Simulation summary

At the r2SCAN+rVV10 level, a free-standing (010) film of 6 cation layers cut from polar orthorhombic (Pca21) Hf0.5Zr0.5O2 (polar axis c, Hf and Zr in alternate planes, with 2 × (O added as a peroxide) on each face per 27 Å² cell) (remark: the same calculation in HSE06 missed its lab check; the k-mesh can miss a band edge) shows an E_vac − E_VBM(bulk) on the side with the higher vacuum level of 9.36 eV and a bulk-referenced ionization potential on the side with the lower vacuum level of 8.20 eV.

At the r2SCAN+rVV10 level, a cubic-derived (Fm-3m) ZrO2 (111) film with 5 layers of metal ions and vacuum on both sides (2 O replaced by NH on each surface per 45 Å² cell) (remark: not checked against measurements; the film left that phase as it relaxed, and what it became depends on the search; sensitive to the arrangement of H; the k-mesh can miss a band edge) shows an E_vac − E_VBM averaged over both surfaces of 5.53 eV, an electron affinity averaged over both surfaces of 2.05 eV and a theoretical bandgap energy (counting any surface states) of 3.48 eV.